Computed values

Within ωB97X-D3(BJ), gaseous TaCl4(NiPr2)⁻ (doublet, anion of: tetrachloro(diisopropylamido)tantalum) is found to have a largest Cl-Ta-N angle of 124 degrees.
Within RPBE on r2SCAN geometries, the Ir(W) defect in tungsten disilicide (I4/mmm) (chemical potentials bounded by the elemental phases or spontaneous vacancy formation, competing compounds not considered) (remark: not checked against measurements; may not be converged with the cell's size) is found to have a solution energy (W-rich, Ir from bulk Ir) of 1.12 eV and a solution energy (Si-rich, Ir from bulk Ir) of 0.21 eV.